First-principles data

SCAN predicts that HfZr2TiSi4 (Pmm2) has a N(E) within ~0.2 eV of E_F of 0.389 states/eV per atom.
DFT (PBEsol) gives niobium-tin (Nb₃Sn) (#221) (remark: doubtful: the cell is unstable against strain in DFT) a C11 of 133.0 GPa, a C12 of 193.0 GPa and a C44 of 93.11 GPa.
DFT (PBE) gives YInGa₂O₆ (#146) (biaxially strained by +2% in the (101̄0) plane) a V/N of 12.3 Å³ per atom.
GFN1-xTB (tight binding) predicts that α-titanium (#194) (biaxially strained by -1.6% in the (0001) plane) has a lowest q = 0 optical phonon frequency ν_opt (minus sign if imaginary) of 149.3 cm^-1.
PET-MAD-S 1.6 (machine-learned potential) gives CdPbS2 (P4/mmm) (at 4 GPa) a lowest q = 0 optical phonon frequency ν_opt (minus sign if imaginary) of 43.39 cm^-1.
MACE-MPA-0 (machine-learned potential) predicts that Al₅BAs₆ (#156) (remark: without LO-TO splitting) has a highest Γ-point phonon frequency of 408 cm^-1.
DFT (PBE) predicts that MoGeSi (#107) (biaxially strained by +3% in the (001) plane) (remark: doubtful) has a N(E) within ~0.2 eV of E_F of 0.122 states/eV per atom.
LAK predicts that TiMnO₄ (#65) has a calculated band gap of 0.71 eV.